First-principles data

According to r²SCAN, silver hexafluoroantimonate [No. 148] (remark: doubtful: it relaxed to a cell whose proportions differ from the given one's by over 8%; without LO-TO splitting) has an ω_max(Γ) of 631 cm⁻¹.
According to SOGGA, TiW2Ru [Immm] has an atomic volume of 14.9 Å³/atom.